Au4 La3 Sr1 (space group P4/mmm), neutral Sr_La (site 3 of 3), cell size N_atoms = 32 by optB86b-vdW → electronic DOS in a window of about ±0.4 eV centered on the Fermi energy 0.789 states/eV per atom
In4Al3Sb7 (space group Imm2), Hg substituting for In (site 2 of 2), 1 in 8 by r2SCAN → cell parameter a 4.488 angstrom, lattice parameter b 31.66 angstrom, unit-cell parameter c 6.396 angstrom, mean distance between the dopant and its 4 nearest neighbours 2.791 angstrom, relative change in volume per atom -0.327 %
Mg1 O6 Si2 Sn1 (space group C2/c), (001) surface plane, 10.3 Å thick film by HISS → calculated lowest direct bandgap 4.338 eV
Br2 Zr1 (space group R-3) by PBEsol → heat of formation -1.41 eV per atom; vs experiment: Br2 Zr1 (trigonal): formation enthalpy = -404.6 kJ/mol (298 K)
Cu4 Ge2 Hg2 S1 Te7 (space group P1) by PET-OMAD-S+D3(BJ) (machine-learned potential) → aggregate shear-wave velocity VS 1.664 km/s, θD^el 188.3 K
chalcopyrite CuInS2 (space group I-42d), Hf_Cu, 1-in-8 replacement by WC (remark: doubtful: the moment doesn't fit the electron count, so bands are partly filled on this k-mesh) → net μ_spin per cell 0.779 Bohr magnetons, maximum site-projected spin moment 0.316 Bohr magnetons
Ga2Se5 (space group C2/m) by SCAN+rVV10 → V/N 25.0 Å^3/atom
Pb4S2SeTe (space group R-3m) by MACE-MPA-0 (machine-learned potential) → elastic modulus C44 31.89 GPa, VRH Poisson's ratio 0.285, polycrystalline P-wave velocity 3.101 km/s, aggregate shear-wave velocity VS 1.699 km/s, θD^el 181.6 K
Cu1 O1 Rb1 (space group I4/mmm), Cd_Cu, 1-in-12 replacement by BEEF-vdW (remark: doubtful: it includes the strain energy of another functional's geometry) → substitution energy E_sub 1.06 eV
Al5 Ni2 Ti1, (100)-oriented slab, thickness: approx. 8 Å, indexing: ordered cell, substitution: Si for outermost Al by HSE06 → electronic DOS in a window of about ±0.2 eV centered on the Fermi energy 0.340 states/eV per atom
Ga4 Ni1 Pd3 (space group R3), Zn_Ga (next to 6 Ga, 1 Ni and 6 Pd), with 6.25% zinc by r2SCAN → cell parameter a 6.884 angstrom, unit-cell parameter c 8.272 angstrom, mean distance between the dopant and its 13 nearest neighbours 2.766 angstrom, relative change in volume per atom -0.155 %
Hf1 Ni1 Pd1 (space group I4mm), (110) surface plane, 4.6 Å thick film by r2SCAN → specific surface energy 1.65 J/m2
Se2 Te1 Zn3 (space group Cc), (010) surface plane, 18.4 Å thick film by HSE06 → specific surface energy 0.30 J/m2
Si1 Te1 (space group R-3m), two-dimensional crystal, 3-layer slab by r²SCAN-L → calculated band-gap energy 0.00 eV; vs experiment: bulk Si1 Te1 (amorphous): optical gap = 1.24 eV (mobility edge to mobility edge transition, pump-probe reflectivity)
F6 Hg1 Pb2 (space group Immm) by PET-MAD-S 1.6 (machine-learned potential) → heat of formation -2.27 eV per atom
Ca1 Ni1 Ru1 Si2 (space group I-4m2), (100) surface plane, 5.9 Å thick film by BLYP (remark: doubtful: it includes the strain energy of another functional's geometry) → specific surface energy 1.32 J/m2
Pt5 Ti1 (space group Cmmm) by TM → electronic DOS in a window of about ±0.2 eV centered on the Fermi energy 0.823 states/eV per atom
Al3 Hf12 Mg1 (space group P4/mmm) by r2SCAN → cell parameter a 4.344 angstrom, unit-cell parameter c 17.37 angstrom
Ag3 In6 Sr2 (space group P-62m), (10-10) surface plane, 7.3 Å thick film by PET-MAD-S 1.6 (machine-learned potential) → specific surface energy 0.79 J/m2
Ca1 In2 Pd1, (001)-oriented slab, approximately 8 Å thick, with Sn on the outermost In sites by vdW-DF-cx → electronic DOS in a window of about ±0.2 eV centered on the Fermi energy 0.750 states/eV per atom
Ti2Mo2S5Te3 (space group P3m1), neutral Te vacancy (site 3 of 3), 36-atom cell by r²SCAN+rVV10 → average outward displacement of the defect's nearest neighbors -0.008 angstrom, maximum displacement of a host atom from its unrelaxed position 0.066 angstrom
CoAlGe (space group P4/nmm), Pb substituting for Ge, 1 in 8 by HSE06 → substitution energy E_sub 1.44 eV
Cu2CrS4, Au substituting for Cu in a sheet, 1 in 8 by HSE06 → ionisation energy 5.79 eV
Au1 Pt5 V4 (space group P4/mmm), (110) surface plane, 5.7 Å thick film by r²SCAN+SOC → electronic DOS in a window of about ±0.2 eV centered on the Fermi energy 0.917 states/eV per atom